Computed values

r2SCAN run on KZnIr2O6 (space group P-31m) finished: heat of formation = -1.1 eV/atom